First-principles data

Q: What does rev-vdW-DF2 give for CH3CHOH adsorbed on Rh(111) precovered with 1.3 hfac per nm² (1.57 nm² cell, hfac: hexafluoroacetylacetonate)?
A: The net Bader charge on the adsorbate is 0.04 e, the work function change on adsorption is -0.37 eV and the highest harmonic wavenumber of the adsorbate is 3489 cm-1.

Task: estimate the rev-vdW-DF2 result for HCOOH adsorbed on Ru(0001) precovered with 1.3 dmpd per nm² (1.59 nm² cell, dmpd: 2,4-dimethylpentadienyl).
Answer: net Bader charge on the adsorbate -0.11 e, work function change on adsorption -0.09 eV and highest harmonic wavenumber of the adsorbate 2972 cm-1

Task: estimate the r2SCAN+rVV10 result for atomic N adsorbed on fluorinated MgO(111), with 13.1 bridging F per nm² (θ = 1.09 nm⁻²).
Answer: net Bader charge on the adsorbate 0.00 e, vacuum level shift on adsorption 0.00 eV and magnitude of the adsorbate's Hirshfeld spin moment 2.95 μB

Task: estimate the rev-vdW-DF2 result for CH3CH2OH adsorbed on Mo(110) precovered with 8.0 Cl per nm² (1.12 nm² cell).
Answer: net Bader charge on the adsorbate 0.03 e, work function change on adsorption -0.33 eV and highest harmonic wavenumber of the adsorbate 3055 cm-1

Task: estimate the rev-vdW-DF2 result for Ir(C2H4)2Cp adsorbed on Ir(111) precovered with 3.7 NH per nm² (slab cell with a surface area of 1.61 nm²) (remark: the layer has a lower arrangement that the search missed; the search may have missed a lower arrangement of the layer).
Answer: net Bader charge on the adsorbate 0.03 e, work function change on adsorption -0.20 eV and highest harmonic wavenumber of the adsorbate 3157 cm-1

Q: What does rev-vdW-DF2 give for Al(Me-amd)(C2H5) on the Al/Ru-terminated RuAl(110) surface (Me-amd: N,N'-dimethylacetamidinate)?
A: The net Bader charge on the adsorbate is 0.58 e, the work function change on adsorption (one adsorbate per 1.01 nm²) is -1.15 eV and the highest harmonic wavenumber of the adsorbate is 3049 cm-1.

Task: estimate the rev-vdW-DF2 result for AlI3/Br-covered γ-TiAl(110) (Al-terminated, 7.3 Br/nm²) (slab cell with a surface area of 1.37 nm²) (remark: the surface itself rearranges; an adsorbed state may be short-lived; it may split as it lands; the layer has a lower arrangement that the search missed; may include a further rebuilding of the surface).
Answer: net Bader charge on the adsorbate 0.07 e, work function change on adsorption 0.13 eV and highest harmonic wavenumber of the adsorbate 386 cm-1

Task: estimate the rev-vdW-DF2 result for SiH2Cl adsorbed on the Si-terminated (011) surface of MnP-type RhSi (axes b < a < c) with 12.6 Si per nm² adsorbed beforehand (slab cell with a surface area of 1.58 nm²) (remark: the search may have missed a lower arrangement of the layer).
Answer: net Bader charge on the adsorbate -0.04 e, work function change on adsorption 0.02 eV and highest harmonic wavenumber of the adsorbate 2155 cm-1

Task: estimate the rev-vdW-DF2 result for SiH2CH3 adsorbed on Si-terminated tetragonal WSi2(112) precovered with 9.6 CO per nm² (slab cell with a surface area of 1.24 nm²) (remark: the surface itself rearranges; the layer rearranges into a lower form than its reference; the layer has a lower arrangement that the search missed; the search may have missed a lower arrangement of the layer; may include a further rebuilding of the surface; the layer is metastable).
Answer: net Bader charge on the adsorbate 0.42 e, work function change on adsorption -0.46 eV and highest harmonic wavenumber of the adsorbate 3048 cm-1

Task: estimate the r2SCAN+rVV10 result for C2H4 adsorbed on bare hexagonal La2O3(0001) (coverage 0.83 per nm², intact).
Answer: net Bader charge on the adsorbate 0.00 e and vacuum level shift on adsorption -0.11 eV

Task: estimate the r2SCAN+rVV10 result for HCOOH on aminated m-HfO2(001) with 3.8 nm⁻² of bridging NH2 and 3.8 nm⁻² of bridging OH (intact molecule, surface coverage 0.95 nm^-2) (remark: the surface is metastable, as it has a lower form; at best metastable, as a reacted form is lower in r2SCAN+rVV10).
Answer: net Bader charge on the adsorbate -0.03 e and vacuum level shift on adsorption -0.31 eV

Q: What does rev-vdW-DF2 give for adsorbed SiI2CH3 on Si–Ti-terminated C54-TiSi2(131) (lattice constants ordered a < b < c) (remark: some starts fell apart, so it may be short-lived)?
A: The net Bader charge on the adsorbate is -0.69 e, the work function change on adsorption (one adsorbate per 1.11 nm²) is 0.05 eV and the highest harmonic wavenumber of the adsorbate is 3041 cm-1.